Calculated properties

C replacing Si at the coincidence heterointerface of the tetragonal polymorph of MoSi2, (110) face, and the Ta-terminated (0001) face of WC-prototype TaN, 0.71 nm² of interface per solute atom, surface cell ratio 4:9, relative rotation 0.1°, residual TaN strain 2.8% / 2.5% | r²SCAN (remark: not checked against measurements; an idealized interface, with no sites tried inside the TaN; the host has moments that may be an artifact; the conductor would break within itself first) | free-surface segregation energy from a substitutional site in bulk MoSi2 (negative if bound) (solute on the MoSi2 fracture surface) -1.58 eV